First-principles data

According to DFT-r2SCAN, Cu2AlGaO4 [#166] has an elastic constant C33 of 556.9 GPa, an elastic constant C44 of 36.87 GPa, a Poisson's ratio (Hill average) of 0.316, a longitudinal speed of sound in a polycrystal of 7.020 km/s, a transverse speed of sound in a polycrystal of 3.643 km/s and an elastic Debye temperature of 556.4 K.